First-principles data

(010)-oriented Sr<sub>3</sub>Au<sub>2</sub>Ga<sub>4</sub> surface (space group C2/m, No. 12), 9.0 Å thick film by HSE06 → work function φ 3.3 eV
Ca2Ir2GaAl (space group C2/c), (001) surface, 8.3 Å film by SG4 → work function φ 3.4 eV
(100)-oriented YPdAs surface (space group Pnma, No. 62), 13.9 Å thick film by r2SCAN → work function φ 2.5 eV
W4MoS6Te4, Br substituting for S (site 2 of 6) in a sheet, 1 in 18 by LDA (remark: doubtful) → work function φ 3.9 eV